Calculated properties

Calculations on the Nb(Sc) defect in ScNi2P2 (P-3m1) (substituted fraction x = 1/6) with r2SCAN+SOC yield a substitution energy of 1.15 eV.